First-principles data

Crystal & Symmetry & Theory & Result \\
\hline
cubic Ba4Re6O19 & I23, No. 197 & DFT (r2SCAN) & mean Bader basin volume (Ba) 24.1 Å³; mean Bader basin volume (Re) 10.0 Å³; mean Bader basin volume (O) 13.3 Å³ \\
Y2Si4CN6 & P21/c & r2SCAN + SOC & r2SCAN gap with the coupling 3.58 eV \\
monoclinic La2IrPd & P21/m, No. 11 & DFT (r2SCAN) & reflectance (450 nm) 53 %; reflectance (550 nm) 54 %; reflectance (633 nm) 50 %; reflectance (650 nm) 50 % \\
Fr4CdNi3F12 & R-3m & r2SCAN+U & mean Bader charge (Fr) 0.94 e; mean Bader charge (Cd) 1.51 e; mean Bader charge (Ni) 1.46 e; mean Bader charge (F) -0.81 e \\
Ti3Ir2Ga3 & P-62m & DFT (r2SCAN) & energy of formation -0.72 eV/atom \\
monoclinic CsYMo2O8 & P2/c, No. 13 & DFT (r2SCAN) & mean Bader basin volume (Cs) 36.7 Å³; mean Bader basin volume (Y) 12.0 Å³; mean Bader basin volume (Mo) 10.0 Å³; mean Bader basin volume (O) 15.7 Å³ \\
hexagonal RbLaSe2 & P63/mmc, No. 194 & r2SCAN+rVV10 shifted to the HSE06 gap & onset of direct absorption at 1 per μm 3.39 eV; calculated onset above band gap 0.33 eV; onset of direct absorption at 10 per μm 3.49 eV; direct absorption at 589 nm 0.00 per μm; efficiency of an ideal solar cell 0.5 μm thick by direct absorption 1.6 % \\
monoclinic SrGaNbO5 & C2/c, No. 15 & DFT (r2SCAN) & electrons per atom (filled shells, O 2p) 5.0; band centre from the valence band top (filled shells, O 2p) -1.88 eV \\
trigonal CaGaNpCl6 & P-31c, No. 163 & r2SCAN+rVV10 & net moment 0.44 μB/atom \\
orthorhombic K2CdCl3F & Immm, No. 71 & r2SCAN+rVV10 & field gradient Vzz (K) -0.71 ×10²¹ V/m²; field gradient's asymmetry (K) 0.12; quadrupole coupling size (K) 1.03 MHz; highest NQR line (K) 0.515 MHz; field gradient Vzz (Cd) -5.51 ×10²¹ V/m²; field gradient's asymmetry (Cd) 0.30 \\
monoclinic Cs2KInI4 & P2/m, No. 10 & r2SCAN+rVV10 shifted to the HSE06 gap & refractive index at long wavelengths 1.89; electronic permittivity 3.56; refractive index at 589 nm 1.96; birefringence at long wavelengths 0.013; birefringence at 589 nm 0.015; Abbe number 16 \\
monoclinic Sr4O3F2 & C2/m, No. 12 & r2SCAN shifted to the HSE06 gap & onset of direct absorption at 1 per μm 4.88 eV; calculated onset above band gap 0.08 eV; onset of direct absorption at 10 per μm 5.69 eV; direct absorption at 589 nm 0.00 per μm; efficiency of an ideal solar cell 0.5 μm thick by direct absorption 0.0 % \\
orthorhombic Y5Mg2Ni2 & Cmce, No. 64 & DFT (r2SCAN) & states at the Fermi level per eV per atom of its element (Y 4d) 0.94; states at the Fermi level per eV per atom of its element (Ni 3d) 0.34 \\
hexagonal WMo3Se8 & P-6m2, No. 187 & r2SCAN+rVV10 & shear modulus 35.5 GPa; Young's modulus 86.4 GPa; Poisson ratio 0.22; density 7.39 g/cm³; hydrostatic bulk modulus 38.5 GPa; universal anisotropy index 4.1 \\
CaPdAu2 & P4/mmm & DFT (r2SCAN) & energy of formation -0.62 eV/atom \\
tetragonal Ba2SrSiO & P4/mmm, No. 123 & r2SCAN+rVV10 & interband ε2 (0.5 eV) 12; interband ε2 (0.75 eV) 11; interband ε2 (1 eV) 10; interband ε2 (1.25 eV) 11; interband ε2 (1.5 eV) 10; interband ε2 (2 eV) 10 \\